* oxygen vacancy near the a-Al2O3/a-SiO2 interface, 4.7 Å from interface 1 in a-SiO2, coordinated by 2 Si: DFT (r2SCAN) (remark: one site in one model; shallow levels aren't counted) equilibrium trap charge state with E_F at E_v of a-Al2O3 2 e, stable charge q with the Fermi energy at the amorphous Al2O3 conduction-band edge 0.00 e